Computed values

At the DFT (r2SCAN) level, monoclinic Li5 Nb1 Ni2 O8 (space group P2, No. 3) shows a density of 4.40 g/cm³, an energy above competing phases of 43 meV/atom and a cohesive energy of 4.95 eV/atom.
According to r2SCAN+D4, triclinic C<sub>4</sub>H<sub>2</sub>S<sub>4</sub> (space group P1, No. 1) has a density of 1.90 g/cm³.
At the r2SCAN+rVV10 level, monoclinic F6 Mg1 Sn2 (space group C2, No. 5) shows a density of 4.63 g/cm³ and a cohesive energy of 4.43 eV/atom.
According to DFT (PBE), Ta4Mo7B8 (space group Immm) has a density of 11.11 g/cm³, an energy above competing phases of 29 meV/atom, a cohesive energy of 7.23 eV/atom and a states at Fermi level of 0.36 per eV per atom.